DFT-HSE06 gives indium on the hafnium site near the interface of a-HfO2 on a-In2O3 (0.4 Å into the amorphous HfO2 from interface 1, at a site bonded to 6 O) (remark: one site in one model; a metastable level; not converged with the cell's size; this method missed its lab check; includes rebonding) a vertical level above valence band of amorphous In2O3 (charge 0 to -1) of 2.80 eV, a relaxation energy after the vertical transition (charge 0 to -1) of 1.63 eV, a vertical level above valence band of amorphous In2O3 (charge -1 to 0) of 0.07 eV, a relaxation energy after the vertical transition (charge -1 to 0) of 1.10 eV and a mass-weighted displacement ΔQ between the charge states (0/-1) of 9.4 amu^½ Å.
RPBE//rev-vdW-DF2 predicts that the reaction Ru(acac)2(CO)2* → Ru(acac)2(CO)* + CO* on Al-terminated RuAl(100) precovered with 1.9 CH3CH(CH2)CH3 per nm² (1.61 nm² cell, acac: acetylacetonate) has an activation barrier from the adsorbed reactant of 1.40 eV and an energy of the transition state relative to the gas-phase reactant of 0.44 eV.
HSE06 on r2SCAN geometries predicts that an In atom (bonded to 5 O; 3.68 Å from the defect) at an O vacancy (charge +2; the missing O was bonded to 2 In and 2 Zn; nearest metals Zn at 2.3 Å, In at 2.3 Å, In at 2.3 Å, Zn at 2.8 Å and Zn at 3.2 Å) in amorphous indium gallium zinc oxide with an atomic ratio of In:Ga:Zn = 1:1:2 (remark: such values missed their lab check, which had only other elements; a learned potential made the glass) has a quadrupole coupling C_Q of ¹¹⁵In of 186 MHz.
DFT-r2SCAN gives Ag_Ti in tetragonal SrTiO3 (I4/mcm, No. 140) (net spin 1 μB at charge 0 and 2 μB at charge -1) (remark: one charge is never the lowest (negative U); depends on the cell's size; may include a distortion of the host itself; such energies were too low in their lab check) a vertical emission energy if radiative (electron capture at charge 0) of 0.75 eV and a vertical photoionization energy (hole release from charge 0) of 1.55 eV.
DFT-r2SCAN gives the Vac_Ga–Te_As pair in zinc blende GaAs (F-43m, No. 216) (in its lowest form at each charge) (remark: the spin is unsure) a relaxation volume (charge 0) of -3.3 Å³, a slope of the formation energy with tensile biaxial strain in the (001) plane (charge 0, minimum over orientations) of 17 meV/%, a slope of the formation energy with tensile biaxial strain in the (001) plane (charge 0, maximum over orientations) of 17 meV/%, a slope of the formation energy with tensile strain under uniaxial stress along [110] (charge 0, minimum over orientations) of -8 meV/% and a slope of the formation energy with tensile strain under uniaxial stress along [110] (charge 0, maximum over orientations) of 25 meV/%.
a collision-limit estimate on PBE0-D3(BJ) predicts that the gas-phase reaction [InMe2F]2 → 2 InMe2F (remark: not checked against measurements) has a log10 of an upper bound on the high-pressure rate constant in s⁻¹ (200 °C) of -1.1 and a log10 of an upper bound on the high-pressure rate constant in s⁻¹ (300 °C) of 2.4.
r2SCAN on HSE06 geometries predicts that interstitial Mn in zinc-blende SiGe (F-43m) (an ordered alloy, charge 0, spin 3/2, about C3v symmetry, nucleus: Ge with 4 Si at 2.38 to 2.40 Å, 4.9 Å from the atom with the most spin) (remark: the ground state is unsure; the isotropic part lacks core polarization) has an isotropic ⁷³Ge hyperfine coupling a of -4.33 MHz and an axial ⁷³Ge hyperfine coupling b (A∥ = a + 2b) of -0.53 MHz.
transition-state theory on r2SCAN+rVV10 predicts that the etch step (*Si)(*SiH)2SiI + I2(g) → (*Si)(*SiH)SiI2 + *SiHI (I2 breaking the Si-Si chain bond) on (110)-oriented silicon in which every top surface atom carries one H atom (1.25 nm² cell) (remark: this method missed its lab check on barriers; a lower path may exist) has a log10 of the rate of crossing the barrier in s⁻¹ (from the gas at 1 Torr, per free site, 25 °C) of -34.9, a log10 of the rate of crossing the barrier in s⁻¹ (from the gas at 1 Torr, per free site, 250 °C) of -19.4, a log10 of the rate of crossing the barrier in s⁻¹ (from the gas at 1 Torr, per free site, 600 °C) of -11.1, a log10 of the rate constant of crossing the barrier in s⁻¹ (from the adsorbed state, 25 °C) of -30.7, a log10 of the rate constant of crossing the barrier in s⁻¹ (from the adsorbed state, 250 °C) of -12.5 and a log10 of the rate constant of crossing the barrier in s⁻¹ (from the adsorbed state, 600 °C) of -2.8.
DFT-r2SCAN predicts that O diffusion along the coincidence interface of Cu(001) with TiN(001) (matched at 13:9 surface cells, rotated by 33.7°, TiN strained by 1.5% and 1.5%) (remark: this method missed its lab check; an idealized interface) has an energy of the substitutional O above the most stable state of O there of 0.00 eV and an energy of the interstitial O above the most stable state of O there of 0.07 eV.
LAK on r2SCAN geometries gives Zn-site-doped InGaZnO4 (R3m, Sc/(Sc + Zn) = 6.25 at.%, N_Sc = 7.7×10²⁰ cm⁻³) (crystal with Ga and Zn in separate layers, periodic array of neutral dopants, at the undoped r2SCAN lattice, no spin-orbit coupling) (remark: the same calculation in HSE06 missed its lab check) a Fermi level above the valence band edge of 3.015 eV, a rise of the absorption edge of 1.045 eV, an optical effective mass of the electrons of 0.399 m_e and a unscreened plasma energy of 1.63 eV.
rev-vdW-DF2 predicts that the reaction Rh(MeCp)(chd)* → Rh(cyclo[C(CH2)CHCHCHCH])(chd)* + H* on Rh(111) precovered with 7.6 CO per nm² (1.57 nm² cell, chd: 1,3-cyclohexadiene) (remark: this method missed its lab check on clean surfaces' barriers; any barrier to entering the layer is left out) has an energy of the transition state relative to the gas-phase reactant of -1.75 eV.
DFT-r2SCAN predicts that H diffusion along the Σ5(210)[001] STGB in fcc Au (remark: this method missed its lab check) has a segregation energy from its most stable site in bulk Au (negative if bound) of -0.38 eV.
LAK on r2SCAN geometries predicts that SiGe (F-43m) with Zn on 3.12% of the Si sites (7.3×10²⁰ cm⁻³) (ordered alloy, periodic array of neutral dopants, at the undoped r2SCAN lattice, no spin-orbit coupling) (remark: not checked against measurements) has an energy of the conduction valley at L relative to the band edge (undoped host) of 0.451 eV and a change on doping in the energy of the conduction valley at L relative to the band edge of 0.012 eV.
harmonic transition-state theory on rev-vdW-DF2 predicts that the reaction Hf(NH3)F3* → Hf(NH2)F3* + H* on Hf/N-terminated HfN(100) (remark: this method missed its lab check on barriers; the barrier may be too low, as DFT didn't follow the whole path) has a log10 of the forward rate constant in s⁻¹ (200 °C) of 12.3, a log10 of the forward rate constant in s⁻¹ (300 °C) of 12.3, a log10 of the forward rate constant in s⁻¹ (400 °C) of 12.3 and a log10 of the backward rate constant in s⁻¹ (300 °C, per site at unit coverages) of -0.9.
r2SCAN ΔSCF on r2SCAN+rVV10 geometries predicts that a C atom (in a molecule with no bond to the surface; bonded to 2 H and 2 C; one of 2 alike) of intact adsorbed BuPO3H2 on low-cristobalite SiO2 (101) facet carrying trimethylsilyloxy groups at 2.4/nm² and OH at 2.4/nm² (coverage 0.61 per nm²) (remark: its lab check passed, but had no case like this; one of several forms of this termination) has a core-level C 1s binding energy (from the vacuum level of the adsorbate-free surface, calibrated to one measured line) of 290.10 eV.
r2SCAN+rVV10 predicts that the reaction TiCl4 → TiCl3* + Cl* (dissociative adsorption) on bare Ag(111) (1.15 nm² cell) has a zero-point correction to the adsorption energy before reaction of -0.01 eV and a zero-point correction to the reaction energy (from the separated reactants to the product) of -0.01 eV.
ωB97M-V/SMD//B3LYP-D4 gives the third transition state in the aqueous cleavage of the Si-N bond of Si(CH3)(OH)2-NHSiH3 (a cluster model of SiCN) by F⁻ with NH4⁺ (3 further explicit waters, etchant at 1 mol/L, its parts already together, associative path; at this point: Si-N breaks) a Si-N Wiberg bond order (bond to the leaving group) of 0.18, an intrinsic atomic orbital charge on the central Si of 1.84 e and an intrinsic atomic orbital charge on the leaving N of -0.97 e.
r2SCAN-D4/SMD//B3LYP-D4 with no outer waters gives the aqueous conversion of [MnI(H2O)5]⁺ (octahedral, sextet) to [MnI(H2O)4]⁺ (trigonal bipyramidal, sextet) (balanced by liquid water) (remark: not checked against measurements) a standard Gibbs energy change at 25 °C of 12.1 kJ/mol.
r2SCAN+rVV10 predicts that Al,H-codoped t-ZrO2 (P42/nmc) with 6.25% Al on the cation sublattice and 3.12% H on the anion sublattice (stress-free, one quasi-random Zr30Al2O62H2 cell) has a mean Born effective charge of Al of 3.28 e, a mean Born effective charge of Zr of 5.36 e, a mean Born effective charge of O of -2.67 e and a mean Born effective charge of H of -0.99 e.
PBEsol on HSE06 geometries gives S on Ge's site next to a vacancy of Ge in diamond-cubic Ge (Fd-3m) (at the measured lattice, charge -1, spin 1/2, about Cs symmetry, nucleus: Ge with 4 Ge at 2.45 to 2.46 Å, 4.28 Å from the atom with the most spin, mean of 2 alike) (remark: probably depends on the cell's size; sensitive to the k-mesh) a net spin on the atom (in its Voronoi cell) of 0.020 electrons.
r2SCAN ΔSCF on r2SCAN+rVV10 geometries predicts that an O atom (in CH4AlO; bonded to H and Al, and to La of the surface; accepting 2 H bonds from O) of the adsorbed product of the step O-AlMe2* + H2O → O-AlMe(OH)* + CH4 (earlier: AlMe3 monomer binds at O-H and loses Me as CH4) on hydroxylated (0001) slab of hexagonal La2O3 (OH coverage: 10.0 nm⁻²) (coverage 0.83 per nm²) (remark: its lab check passed, but had no case like this; one of several forms of this termination; the surface is metastable, as it has a lower form; the substrate's O line converged slowly; the product may have lower forms; a little less sure, as it converged slowly) has a core-level O 1s binding-energy shift (relative to the substrate's own line) of 3.83 eV and a final-state (screening) part of the O 1s shift (relative to the substrate's own line) of 2.03 eV.
harmonic transition-state theory on optB88-vdW//rev-vdW-DF2 predicts that the reaction Al(hfac)Cl2* → AlCl2* + hfac* on Al/Cu-terminated θ-CuAl2(101) (hfac: hexafluoroacetylacetonate) (remark: the same calculation in rev-vdW-DF2 missed its lab check on barriers; DFT didn't follow the whole path) has a log10 of the reaction probability per collision from the gas (300 °C) of 0.0.
DFT-r2SCAN gives a substrate-free layer, 0.92 nm thick, parallel to the (010) plane of Ni2Si (Pnma, No. 62) (5 atomic layers, 300 K, current along [001]) (remark: not checked against measurements) a ballistic conductance per width of 6.85 G₀/nm, a ballistic conductance per cross-sectional area of 0.574 ×10¹⁵ S/m², a ratio to the bulk's ballistic conductance per area of 0.950 and a ratio to the bulk's conductivity (at the same constant relaxation time) of 0.654.
LAK with a full core hole on r2SCAN geometries gives an O atom (neighbours Ga at 1.83 Å (which has 4 O), Zn at 1.93 Å (5 O), In at 2.25 Å (6 O)) in amorphous indium gallium zinc oxide with an atomic ratio of In:Ga:Zn = 2:1:1 (defect-free, quenched sample 8, 1 eV broadening, energy scale calibrated to ZnO's measured peak) (remark: such values missed their lab check; a learned potential made the glass) an onset of the O K-edge absorption (where the cross-section reaches 0.25 Mb) of 531.95 eV, a centroid of the O K-edge absorption (over 528 to 548 eV) of 538.38 eV, a peak energy of the O K-edge absorption (1st of 2 peaks) of 534.9 eV and a peak energy of the O K-edge absorption (2nd of 2 peaks) of 542.1 eV.